- amorphous Ga-Zn-O with Ga:Zn = 5:1, O atom (of a hydroxyl; neighbours Ga at 1.89 Å (which has 4 O), Ga at 1.90 Å (4 O); H at 0.991 Å; 0.99 Å from the defect) at interstitial H (charge +1; as a hydroxyl; nearest metals Ga at 2.4 Å, Ga at 2.5 Å, Ga at 2.7 Å, Ga at 3.1 Å and Ga at 3.4 Å): LAK with a full core hole on r2SCAN geometries (remark: such values missed their lab check; a learned potential made the glass; includes a lasting rearrangement of the glass) ΔE_onset (O K-edge XAS, relative to the same atom without the defect) 1.76 eV, O K-edge XAS centroid shift vs. the same atom in the defect-free structure 0.88 eV
- amorphous 1:4:1 indium-gallium-zinc oxide, O atom (neighbours Ga at 1.83 Å (which has 4 O), Ga at 1.86 Å (3 O), In at 2.21 Å (6 O); 2.3 Å from the defect) at an O vacancy (charge 0; the missing O was bonded to 3 Ga; nearest metals Ga at 1.6 Å, Ga at 1.7 Å, Ga at 2.4 Å, Ga at 2.8 Å and Ga at 3.2 Å): LAK with a full core hole on r2SCAN geometries (remark: such values missed their lab check; a learned potential made the glass) ΔE_onset (O K-edge XAS, relative to the same atom without the defect) -0.18 eV, O K-edge XAS centroid shift vs. the same atom in the defect-free structure -0.29 eV
- amorphous Ga-Zn-O with Ga:Zn = 1:2, O atom (of a hydroxyl; neighbours Ga at 1.88 Å (which has 4 O), Zn at 1.98 Å (4 O); H at 1.037 Å; 1.04 Å from the defect) at interstitial H (charge +1; as a hydroxyl; nearest metals Ga at 2.3 Å, Zn at 2.4 Å, Ga at 2.4 Å, Ga at 2.6 Å and Zn at 2.7 Å): r2SCAN with half a core hole (remark: such values missed their lab check; a learned potential made the glass) ΔE_onset (O K-edge XAS, relative to the same atom without the defect) 1.72 eV, O K-edge XAS centroid shift vs. the same atom in the defect-free structure 1.29 eV
- amorphous In-Ga-O with In:Ga = 1:5, O atom (of a hydroxyl; neighbours Ga at 1.84 Å (which has 4 O), In at 2.15 Å (6 O); H at 0.987 Å; 0.99 Å from the defect) at interstitial H (charge +1; as a hydroxyl; nearest metals Ga at 2.2 Å, Ga at 2.5 Å, In at 2.6 Å, Ga at 2.8 Å and Ga at 3.0 Å): LAK with a full core hole on r2SCAN geometries (remark: such values missed their lab check; a learned potential made the glass) ΔE_onset (O K-edge XAS, relative to the same atom without the defect) 1.84 eV, O K-edge XAS centroid shift vs. the same atom in the defect-free structure 0.90 eV